1. Ti4AlSnC2 (No. 187): LAK density of states within about 0.2 eV of the Fermi level 0.339 states/eV per atom
2. MgRuO4 (No. 141): SevenNet-l3i5 (machine-learned potential) lowest optical phonon at the zone centre (negative if imaginary) -181.2 cm⁻¹
3. C4MnNS5 (No. 15), at 2 GPa: rVV10 longest distance from Mn to its first shell of neighbours 1.840 Å, change in volume -12.38 %
4. Ni2AuCuSn4 (No. 162): DFT (r2SCAN) density of states within about 0.4 eV of the Fermi level 0.415 states/eV per atom, energy relative to the P-3m1 order 8.946 meV/atom
5. MnRh2Al4 (P4/mmm), on the lattice of MnRh2Cd4: PBEsol+DMFT largest lasting moment of a d shell in the paramagnet 3.443 μB, largest instantaneous moment of a d shell 3.606 μB
6. CdPt2Al (No. 123): DFT (r2SCAN) elastic Debye temperature 258.1 K
7. Li2NiBr5 (No. 8), -0.8% biaxial strain in the (010) plane: hybrid DFT (HSE06) largest spin moment on one atom 0.985 μB
8. Rb4OsO4 (No. 12): hybrid DFT (HSE06) magnetic moment 0.22 μB/atom
9. CaLaRu4Ge4 (No. 123): WC density of states within about 0.2 eV of the Fermi level 0.503 states/eV per atom
10. GeSb6S10 (No. 166), at 0.5 GPa: r2SCAN+rVV10 change in volume -1.335 %
11. monoclinic Ba2BiTaO6, +1.5% uniaxial strain along [001]: CAM-B3LYP onset of strong absorption (10 per μm) 6.752 eV, reflectance at 589 nm 10.82 %, refractive index at 589 nm 1.980, extinction coefficient at 589 nm 0.000, refractive index at 193 nm 2.432, extinction coefficient at 193 nm 0.016
12. Xe (P63/mmc), at 4.5 GPa: HSE06+D3 electron effective mass 0.30 m_e
13. Ta3W3Ru2 (No. 71): r2SCAN+rVV10 density of states within about 0.2 eV of the Fermi level 0.964 states/eV per atom
14. La3PtPd8 (No. 166): AM05 density of states within about 0.4 eV of the Fermi level 0.592 states/eV per atom
15. BaLi2GeS4 (No. 112): DFT (LDA) (remark: doubtful: it includes the strain energy of another functional's geometry) energy relative to the I-42m order 217.5 meV/atom
16. Na2ThSb2 (P-3m1), +2.25% shear strain between [1-100] and [11-20]: r2SCAN+SOC (remark: doubtful) hole mass (harmonic mean over directions) 0.392 m_e